We ran r2SCAN on HfMn3Fe3SiGe5 (P2) (-0.8% biaxial strain in the (100) plane) and found that its electronic density of states near the Fermi level (within about 0.4 eV) is 0.494 states/eV per atom, its degree of spin polarisation around E<sub>F</sub> is 0.94 % and its maximum site-projected spin moment is 2.596 μ_B.
When HfZrTi4N6 (C2/m) (+2.4% uniaxial strain along [001], other dimensions held) is calculated with r2SCAN, the electronic density of states near the Fermi level (within about 0.4 eV) is 0.385 states/eV per atom, the E<sub>strained</sub> − E<sub>unstrained</sub> is 8.685 meV per atom and the uniaxial stress σ (positive in tension) is 11.04 GPa.
When Ru4Rh2CoCuAl8 (Cmmm) is calculated with WC, the electronic density of states near the Fermi level (within about 0.4 eV) is 0.376 states/eV per atom.
When TiVO4 (Pmc21) is calculated with PBE, the electronic density of states near the Fermi level (within about 0.4 eV) is 0.225 states/eV per atom, the degree of spin polarisation around E<sub>F</sub> is 71.26 % and the maximum site-projected spin moment is 0.970 μ_B.
When CN<sub>5</sub>Zr<sub>6</sub> (C2/m, #12) is calculated with PBEsol, the electronic density of states near the Fermi level (within about 0.4 eV) is 0.281 states/eV per atom.
When CdPb<sub>3</sub>Sn<sub>2</sub>Te<sub>6</sub> (Amm2, #38) (-1% biaxial strain in the (100) plane) is calculated with PBE (remark: doubtful), the electronic density of states near the Fermi level (within about 0.4 eV) is 0.111 states/eV per atom.
When Zr4Co7Ge6 (Im-3m) (-1.6% biaxial strain in the (001) plane) is calculated with PBEsol, the electronic density of states near the Fermi level (within about 0.4 eV) is 0.479 states/eV per atom, the E<sub>strained</sub> − E<sub>unstrained</sub> is 7.740 meV per atom and the mean in-plane stress (negative in compression) is -5.757 GPa.
We ran PBEsol on F<sub>2</sub>LiN<sub>2</sub>Sc (P2<sub>1</sub>/c, #14) and found that its electronic density of states near the Fermi level (within about 0.4 eV) is 0.394 states/eV per atom.
When NbSi<sub>2</sub>Zr (Pm, #6) is calculated with rSCAN, the electronic density of states near the Fermi level (within about 0.4 eV) is 0.437 states/eV per atom.
We ran PBE on Ir<sub>2</sub>NbO<sub>8</sub>Ti (Cmmm, #65) (at 12 GPa) and found that its electronic density of states near the Fermi level (within about 0.4 eV) is 0.323 states/eV per atom.
We ran PBEsol on GaSbP2 (Ima2) (on the lattice of GaAlP2) and found that its electronic density of states near the Fermi level (within about 0.4 eV) is 0.368 states/eV per atom.
We ran r2SCAN on C<sub>3</sub>HfN<sub>3</sub>Ti<sub>5</sub> (Cm, #8) and found that its electronic density of states near the Fermi level (within about 0.4 eV) is 0.298 states/eV per atom.
We ran LAK on C<sub>2</sub>Ge<sub>4</sub>PbSi<sub>5</sub> (Pm, #6) and found that its electronic density of states near the Fermi level (within about 0.4 eV) is 0.197 states/eV per atom.
We ran vdW-DF-C09 on N<sub>8</sub>Ti<sub>7</sub>Zr (C2/m, #12) (-0.5% biaxial strain in the (001) plane) and found that its electronic density of states near the Fermi level (within about 0.4 eV) is 0.391 states/eV per atom.
We ran PBEsol on La<sub>4</sub>O<sub>10</sub>Pt<sub>3</sub> (I4/mmm, #139) (remark: doubtful) and found that its electronic density of states near the Fermi level (within about 0.4 eV) is 0.143 states/eV per atom.
We ran r2SCAN on CCrNTi (Cm, #8) and found that its electronic density of states near the Fermi level (within about 0.4 eV) is 0.153 states/eV per atom and its maximum site-projected spin moment is 2.300 μ_B.